{"formula": "GeSiAs2Cl2", "sg": "C2", "case": "+2.25% biaxial strain in the (001) plane", "xc": "HSE06@PBE", "calculated direct band gap [eV]": 1.792}
{"formula": "monoclinic Al4GaP4Sb", "sg": "Cm", "case": "-4.5% isotropic strain within the (001) plane", "xc": "HSE06@PBE", "calculated direct band gap [eV]": 1.142}
{"formula": "cubic RbPbI3", "xc": "GGA-PBEsol", "calculated direct band gap [eV]": 1.325}
{"formula": "trigonal CsAu3AsCl", "sg": "P3m1", "xc": "GW (G₀W₀@PBE)", "calculated direct band gap [eV]": 1.202}
{"formula": "Bi2STe2", "case": "two-dimensional structure", "xc": "GGA-PBE", "calculated direct band gap [eV]": 1.342}
{"formula": "pre-perovskite PbTiO3", "sg": "I4/m", "xc": "r²SCAN", "calculated direct band gap [eV]": 2.566}
{"formula": "rhombohedral Al4C3", "case": "+3% isotropic strain within the (0001) plane", "xc": "WC", "calculated direct band gap [eV]": 1.817}
{"formula": "K2PbGeO4", "sg": "C2", "xc": "HSE", "calculated direct band gap [eV]": 4.105}